Simulation summary

[r²SCAN+U] tetragonal La4NiAl3O12 in I4/mmm, no. 139: net magnetic moment μ = 0.0 μB/atom
[DFT (r2SCAN)] orthorhombic La3PtGe2 in Pnma, no. 62: net magnetic moment μ = 0.2 μB/atom
[r²SCAN+U] rhombohedral CoPuF6 in R-3, no. 148: net magnetic moment μ = 0.1 μB/atom
[r²SCAN+rVV10] C10H26Cl2N6NiO8 in P-1: net magnetic moment μ = 0.0 μB/atom
[r²SCAN+U] rhombohedral zinc ferrite in R3m, no. 160: net magnetic moment μ = 0.7 μB/atom
[DFT (r2SCAN)] Ce2CuS4 in P21/m: net magnetic moment μ = 0.0 μB/atom
[DFT (r2SCAN)] hexagonal dichromium phosphide in P-62m, no. 189: net magnetic moment μ = 0.3 μB/atom
[r²SCAN+rVV10] CsAmTe4 in P4/nbm: net magnetic moment μ = 0.0 μB/atom
[r²SCAN+U] rhombohedral RbK2UF6 in R3, no. 146: net magnetic moment μ = 0.3 μB/atom
[r²SCAN+U] monoclinic indium manganite in P2_1/m, no. 11: net magnetic moment μ = 0.0 μB/atom
[DFT (r2SCAN)] tetragonal Ba3Co4Ga4 in I-42m, no. 121: net magnetic moment μ = 0.0 μB/atom
[r²SCAN+U] trigonal SrUTaO6 in P-31c, no. 163: net magnetic moment μ = 0.1 μB/atom